A Ge atom (bonded to 1 Si at 2.42 Å and 2 Ge at 2.48 to 2.53 Å; 2.0 Å from the defect's centre; 1.8 Å into the Si0.5Ge0.5 from the interface) at a Si vacancy (charge -2; 0.7 Å into the Si0.5Ge0.5 from the interface) in a stack of coherently strained Si0.5Ge0.5 on (001) silicon was studied in HSE (remark: one small model of the interface), where its ground-state intrinsic atomic orbital (IAO) charge on the germanium atom equals -0.16 e.
Within HSE, a Ge atom (bonded to 4 Ge at 2.43 to 2.46 Å; 2.8 Å from the defect's centre; 8.0 Å into the Ge from the interface) at interstitial H (charge -1; 7.8 Å into the Ge from the interface) in a stack of Ge(001) with an overlayer of GeO2 (remark: one small model of the interface) is found to have a ground-state intrinsic atomic orbital (IAO) charge on the germanium atom of -0.01 e.